DFT results

PET-OMat-S (machine-learned potential) run on ZrMoN2 (P-6m2) finished: formation energy = -0.9 eV/atom
WC run on TiWRh2 (P4/mmm) finished: formation energy = -0.4 eV/atom
PBE+U run on Sr5Mn2BiO10 (I4/mmm) finished: formation energy = -2.6 eV/atom
DFT (r2SCAN) run on Mg5Se4Te (I-4m2) finished: formation energy = -1.4 eV/atom
DFT-LDA run on TaAs2 (I4/mmm) finished: formation energy = -0.3 eV/atom
PW91 run on CdZn3O4 (Cm) finished: formation energy = -1.4 eV/atom
optB88-vdW run on Ga3AlP2Sb2 (P3m1) (remark: doubtful: it includes the strain energy of another functional's geometry) finished: formation energy = -0.3 eV/atom
PET-OMat-S (machine-learned potential) run on Pt2GeSi (Pm) finished: formation energy = -0.5 eV/atom
LAK run on SnGe (P63mc) (remark: doubtful: it includes the strain energy of another functional's geometry) finished: formation energy = 0.1 eV/atom
DFT (PBEsol) run on Sc2AlN3 (P4/mmm) finished: formation energy = -1.7 eV/atom
PBE+U run on Dy2CoPtO6 (P21/c) finished: formation energy = -2.6 eV/atom
PET-OMAD-S (machine-learned potential) run on Zn8S7Se (P3m1) finished: formation energy = -0.8 eV/atom
DFT (PBE) run on Bi2FeAlO6 (P4/mmm) finished: formation energy = -1.5 eV/atom
PET-OMAD-S (machine-learned potential) run on KI3 (I4/mmm) (remark: doubtful: it includes the strain energy of another functional's geometry) finished: formation energy = -0.8 eV/atom [experiment: KI3 (phase not stated): formation enthalpy -78.4 kcal/mol (298 K)]
DFT (PBE) run on HfPtSi (Pnma) (remark: doubtful: it includes the strain energy of another functional's geometry) finished: formation energy = -1.1 eV/atom
SevenNet-0+D3(BJ) (machine-learned potential) run on Bi2GaTlO6 (P-6m2) finished: formation energy = -1.3 eV/atom